Simulation summary

compound	symmetry	functional	shear modulus G [GPa]	Young's modulus [GPa]	measured
MoHfN	P4/nmm	r2SCAN+rVV10	161	403	-
CoAgF6	P-1	r2SCAN+U	19	46	-
Ga3Ti10As3	P-62m	r2SCAN	82	206	-
CaMgB2O5	P21/c	r2SCAN	61	155	-
AlGaCu2S4	I-4	r2SCAN	39	101	-
Pd3PrCa2	Cmmm	r2SCAN+rVV10	27	71	-
Be3BaO4	P-62c	r2SCAN	82	207	-
La2C2Te	C2/c	r2SCAN+rVV10	29	77	-
Ni8Si2P	C2/m	r2SCAN	56	153	-
MoHf3C4	R-3m	r2SCAN	201	484	-
AuNi6La12	Im-3	r2SCAN	12	34	-
Ge2Te3	P-31c	r2SCAN+rVV10	9	24	-
HgAg2GeSe2S2	Pc	r2SCAN	14	38	-
Rh4YB4	P4_2/nmc	r2SCAN	103	270	-
AgSbSe	Pnma	r2SCAN+rVV10	8	24	-
Co2MgDy2	Immm	r2SCAN	29	77	-
SnSc2C	P6_3/mmc	r2SCAN	69	168	-
Pd5Sc2Ge3	Cmc2_1	r2SCAN	37	101	-
Zn9Cu2Sc	I4_1/amd	r2SCAN	53	136	-
Al5Au3Y2	Ibam	r2SCAN	46	121	-
Sn2Zn2As3P	C2	r2SCAN+rVV10	38	95	-
RhNiTe4	C2/m	r2SCAN	20	51	-
Al2Zn3Ag4	P-1	r2SCAN+rVV10	47	123	-
IrFe3Hf2	P6_3/mmc	r2SCAN	87	226	-
ReHf2B2	P4/mbm	r2SCAN	181	435	-
PdLiTe	F-43m	r2SCAN	18	50	-
MoSeS (molybdenum sulfide selenide)	P-3m1	r2SCAN+D4	28	70	-
PbNiB2O6	R-3	r2SCAN+U+rVV10	77	201	-
Gd3AsS2	P-3m1	r2SCAN+rVV10	57	142	-
Be12Mo	I4/mmm	r2SCAN	164	357	Be12Mo (phase not stated): Young's modulus = 82.7 GPa (1644 K)
HfCd4Ag8Si3Te8Se8	C2	r2SCAN+rVV10	12	33	-
CoScAsO	P4/nmm	r2SCAN	46	122	-